Simulation summary

BEEF-vdW gives trigonal K2AlF6 (No. 164) (under 15 GPa) (remark: doubtful: the average over energy may be far from the value at the Fermi level itself, and can even change the other way) a DOS within ~0.2 eV of E_F of 1.347 states/eV per atom.
BLYP predicts that tetragonal Cs2TiCl2Br4 (No. 139) (remark: doubtful: it includes the strain energy of another functional's geometry) has a ΔE_f of -1.9 eV atom⁻¹.
N12-SX gives tetragonal AuCuBi2O2S2 (No. 115) a calculated direct band gap of 1.424 eV and a median optical transition energy of 5.011 eV.
DFT-r2SCAN predicts that Cu2InGaTe4 (I-42m) (remark: doubtful: the gap is so narrow that the bands may be inverted) has a harmonic mean of the directional hole effective masses of 0.131 mₑ.